DFT results

compound & system & theory & dNN(Ca–As) at q = 0 [Å] & calcium displacement from the lattice site in the 0 charge state [Å] \\
\hline
zinc-blende InAs & calcium substituting for indium (CaIn) & DD-RSH-CAM & 2.77 & 0.62 \\